Calculated properties

formula & symmetry & functional & remark & E_form [eV per atom] & observed \\
\hline
Hf4AuCu & C2/m & revPBE & doubtful: it includes the strain energy of another functional's geometry & -0.28 & - \\
ordered W0.5Mo0.5N & P63/mmc, No. 194 & DFT-PBEsol & - & -0.56 & - \\
Co3NiRh & Imm2, No. 44 & DFT-PBEsol & - & 0.05 & - \\
Re3WS4Se4 & P-6m2 & PBE+D3(BJ) & - & -0.37 & - \\
AlMgO4Sc & R3m, No. 160 & DFT-r2SCAN & - & -3.38 & - \\
ordered PbHf0.5Ti0.5O3 & P4/mmm, No. 123 & BLYP & doubtful: it includes the strain energy of another functional's geometry & -2.54 & - \\
Co2NiSi6 & I4/mmm, No. 139 & SevenNet-l3i5 (machine-learned potential) & - & -0.47 & - \\
ordered Sn0.25Ge0.75Se0.5Te0.5 & Cm, No. 8 & DFT-r2SCAN & doubtful: it includes the strain energy of another functional's geometry & -0.13 & - \\
AsGaIn2Sb2 & Cm, No. 8 & DFT-PBE & - & -0.17 & - \\
MoSe8Ta3 & Cm, No. 8 & rev-vdW-DF2 & - & -0.77 & - \\
Fe6Sn3Si2Ge & P-6m2 & DFT-PBEsol & - & -0.14 & - \\
ordered In0.5Ga0.5S & R3m, No. 160 & DFT-PBEsol & doubtful: it includes the strain energy of another functional's geometry & -0.56 & - \\
nickel trialuminide & R-3m, No. 166 & vdW-DF-cx & doubtful: it includes the strain energy of another functional's geometry & -0.22 & NiAl3 (Pnma): formation enthalpy = -150.6 kJ/mol \\
ordered BaSi1.25Ge0.75 & C2, No. 5 & DFT-PBEsol & - & -0.44 & - \\
Ca6As3BrCl2 & P31m & DFT-PBE & - & -1.75 & - \\
ordered AlAs0.2Sb0.3P0.5 & Pm, No. 6 & DFT-PBEsol & - & -0.36 & - \\
ordered Mg0.5CdZn0.5SO & Amm2, No. 38 & DFT-PBE & - & -1.17 & - \\
Ba2SrCaZr4O12 & I4/mmm & DFT-r2SCAN & - & -3.59 & - \\
ordered PtNiGe0.75Si1.25 & Pm, No. 6 & MACE-MPA-0 (machine-learned potential) & - & -0.50 & - \\
Tl2Ti2AsPSe10 & Cm & DFT-PBE & - & -0.54 & - \\
P4Sr3 & Fdd2, No. 43 & DFT-PBEsol & - & -1.00 & - \\
ordered In0.5Ga0.5As0.75Sb0.25 & Amm2, No. 38 & DFT-PBEsol & - & -0.18 & - \\
Li4SrCaNb4O14 & Amm2 & RPBE & doubtful: it includes the strain energy of another functional's geometry & -2.52 & - \\
ZrTi2N3 & Immm & DFT-PBEsol & doubtful: it includes the strain energy of another functional's geometry & -2.12 & - \\
SiGe2N4 & Imma & DFT-PBEsol & doubtful & -0.46 & - \\
Sn3GeSi4C8 & R3m & DFT-PBEsol & - & 0.32 & - \\
CePtSi2 & Cmcm, No. 63 & DFT-PBE & - & -0.99 & - \\
Pb2SeTe & R-3m & DFT-PBE & doubtful: it includes the strain energy of another functional's geometry & -0.46 & - \\
ordered Hf0.25Zr0.75Se2 & P-3m1, No. 164 & DFT-PBEsol & doubtful: it includes the strain energy of another functional's geometry & -1.34 & - \\
BiS2 & C2/m & DFT-r2SCAN & - & -0.35 & - \\
gamma-triphosphorus pentanitride & - & DFT (LDA) & - & -0.65 & P3N5 (phase not stated): formation enthalpy = -71.4 kcal/mol (relative to white phosphorus) \\
BiTaTe4 & Pmn21, No. 31 & PET-MAD-S 1.6 (machine-learned potential) & - & -0.27 & - \\